{"formula": "single Mo adatom on Si-substituted Cu(111) (Si in 1/4 of the top layer)", "xc": "r2SCAN+rVV10", "remark": "this method missed its lab check on metal adatoms; functionals disagree on its spin; the added element's arrangement is assumed", "adsorption energy from the free atom (negative if bound) [eV]": -2.521}